First-principles data

According to DFT-PBEsol, Fe2TeSe (No. 187) (pressure: 3 GPa) has a magnetic moment of 0.7 Bohr magnetons per atom.
According to LAK, NiPdPtFe (No. 65) ((001) in-plane biaxial strain of +1.5%) has a magnetic moment of 1.2 Bohr magnetons per atom.
At the DFT-r2SCAN level, Ni5Cr2Ag5O12 (No. 5) shows a magnetic moment of 0.3 Bohr magnetons per atom.
At the rev-vdW-DF2 level, FeZnSe2 (No. 115) ([001] axis strained by +2%, remaining dimensions unchanged) shows a magnetic moment of 0.0 Bohr magnetons per atom.
According to DFT-PBE, PdCo (No. 166) has a magnetic moment of 1.1 Bohr magnetons per atom. In the lab, PdCo (Fm-3m) shows a saturation moment per atom of 1.16 μB (extrapolated to 0 K and infinite field, magnetic induction).
According to DFT (LDA), VO2(B) (No. 12) (shear strain of +4.5% between the [010] and [100] directions) has a magnetic moment of 0.3 Bohr magnetons per atom.
At the optB86b-vdW level, Ni2ReSi (No. 225) (using the MnNi2Si cell parameters) (remark: doubtful) shows a magnetic moment of 0.0 Bohr magnetons per atom.
According to DFT-PBEsol, FePtMn6 (Cmcm) (remark: doubtful) has a magnetic moment of 0.2 Bohr magnetons per atom.